Task: estimate the HSE06 hybrid DFT result for O vacancy with added N near the amorphous SiO2/amorphous InGaZnO4 interface (1.2 Å into the a-InGaZnO4 from interface 2) (remark: one site in one model).
Answer: integrated spin density in charge state +3 2 μ_B, d_min of the N atom (bond to O, q = +3) 1.239 Å, IAO charge on the nitrogen atom (q = +3) -0.08 e and Hirshfeld spin moment of the N atom carrying the most spin, charge state +3 1.11 μ_B

Q: What does HSE06 hybrid DFT give for near-interface V_Si in a SiO2/Si0.75Ge0.25(001) stack (Si0.75Ge0.25 strained to Si) (distance from interface 2 into Si0.75Ge0.25 = 2.0 Å, 4 bonds to Si) (remark: one site in one model; the defect moves or rebonds away from this site)?
A: The integrated spin density in charge state 0 is 0.00 μ_B and the nearest Si–Si spacing across the vacancy for q = 0 is 2.38 Å.

Task: estimate the HSE06 hybrid DFT result for N substituting for O, with F added, near the a-Al2O3/a-InGaZnO4 interface (6.5 Å into the a-InGaZnO4 from interface 1) (remark: one site in one model; its depth differs with its charge).
Answer: integrated spin density in charge state +4 0.00 μ_B

Q: What does HSE06 hybrid DFT give for a single O vacancy in the near-interface region of an amorphous SiO2/(-201)-oriented β-Ga2O3 structure (within a-SiO2, 1.4 Å beyond interface 1, first shell of 2 Si) (remark: one site in one model)?
A: The integrated spin density in charge state +2 is 0.00 μ_B and the nearest Si–Si spacing across the vacancy for q = +2 is 6.10 Å.

Task: estimate the HSE06 hybrid DFT result for H interstitial near SiO2 on polar-face 4H-SiC (1.6 Å into the amorphous SiO2 from interface 1, the Si face, (0001), of 4H-SiC against SiO2, bonded to 1 O at charge +1, bonded to 1 Si at charge -1) (remark: one site in one model; its depth differs with its charge).
Answer: integrated spin density in charge state -1 0.00 μ_B, d_min of the H atom (bond to Si, q = -1) 1.491 Å and IAO charge on the hydrogen atom (q = -1) -0.27 e

Q: What does HSE06 hybrid DFT give for an O vacancy with added NH near the interface of amorphous HfO2 on amorphous In2O3 (2.4 Å into the amorphous In2O3 from interface 1) (remark: one site in one model; the passivant doesn't stay bonded at the defect)?
A: The integrated spin density in charge state +1 is 1 μ_B and the Hirshfeld spin moment of the N atom carrying the most spin, charge state +1 is 0.71 μ_B.

Task: estimate the HSE06 hybrid DFT result for V_O near the SiO2/GaN interface on the polar faces of GaN (depth 2.5 Å in a-SiO2 from interface 1 with the Ga face (0001) of GaN, site with 2 Si neighbours) (remark: one site in one model).
Answer: integrated spin density in charge state +1 1 μ_B, nearest Si–Si spacing across the vacancy for q = +1 2.82 Å and Hirshfeld spin moment of the Si atom carrying the most spin, charge state +1 0.33 μ_B

Task: estimate the HSE06-D3(BJ) on r2SCAN+rVV10 geometries result for freestanding single-vacancy graphene (one C removed) with one Ar atom on it (at the vdW adsorption minimum).
Answer: total spin magnetic moment 2 μ_B

Q: What does HSE06 hybrid DFT give for an N vacancy in the interfacial region of pseudomorphic Al0.25Ga0.75N on GaN(0001) (4.1 Å into the Al0.25Ga0.75N from interface 2, the N face, (000-1), of GaN against Al0.25Ga0.75N, at a site bonded to 1 Al + 3 Ga) (remark: one site in one model)?
A: The integrated spin density in charge state +3 is 0.00 μ_B and the nearest Ga–Ga spacing across the vacancy for q = +3 is 3.92 Å.

Q: What does HSE06 hybrid DFT give for interstitial H near the Si3N4/Si(001) interface (7.2 Å from interface 1 into the Si, q = +1: bonded to 2 Si, q = -1: bonded to 1 Si) (remark: one site in one model)?
A: The integrated spin density in charge state -1 is 0.00 μ_B, the d_min of the H atom (bond to Si, q = -1) is 1.678 Å and the IAO charge on the hydrogen atom (q = -1) is -0.23 e.

Task: estimate the HSE06 hybrid DFT result for free-standing GaS monolayer with Mg at the Ga site (remark: such sites, shapes and spins missed their lab check).
Answer: net spin polarization N_↑ − N_↓ in the +1 charge state 0.0 μ_B, dNN(Mg–S), q = +1 2.33 Å, Bader charge of Mg for the defect in charge state +1 1.65 e, net spin polarization N_↑ − N_↓ in the 0 charge state 1 μ_B, dNN(Mg–S), q = 0 2.38 Å and Bader charge of Mg for the defect in charge state 0 1.61 e

Task: estimate the HSE06 hybrid DFT result for oxygen vacancy near the a-ZrO2/a-Al2O3 interface (within a-Al2O3, 5.2 Å beyond interface 2, first shell of 3 Al) (remark: one site in one model).
Answer: integrated spin density in charge state +2 0.00 μ_B and nearest Al–Al spacing across the vacancy for q = +2 3.37 Å

Q: What does HSE06 hybrid DFT give for OH occupying one Se site in an unsupported 1T-phase PtSe2 monolayer (remark: such sites, shapes and spins missed their lab check)?
A: The net spin polarization N_↑ − N_↓ in the +1 charge state is 0.0 μ_B, the net spin polarization N_↑ − N_↓ in the 0 charge state is 1 μ_B and the net spin polarization N_↑ − N_↓ in the -1 charge state is 0.0 μ_B.

Task: estimate the HSE06 hybrid DFT result for oxygen vacancy near the a-Al2O3/a-InGa3Zn2O8 interface (within a-Al2O3, 3.1 Å beyond interface 2, first shell of 3 Al) (remark: one site in one model).
Answer: integrated spin density in charge state 0 0.00 μ_B and nearest Al–Al spacing across the vacancy for q = 0 2.60 Å

Task: estimate the HSE06 hybrid DFT result for oxygen vacancy near the a-Al2O3/a-SiO2 interface (within a-Al2O3, 4.4 Å beyond interface 1, first shell of 3 Al) (remark: one site in one model).
Answer: integrated spin density in charge state 0 0.00 μ_B and nearest Al–Al spacing across the vacancy for q = 0 2.58 Å

Q: What does HSE06 hybrid DFT give for an In vacancy with added 3 H near the interface of amorphous Al2O3 on amorphous In3GaZn2O8 (2.3 Å into the amorphous In3GaZn2O8 from interface 1) (remark: one site in one model)?
A: The integrated spin density in charge state +2 is 0.00 μ_B.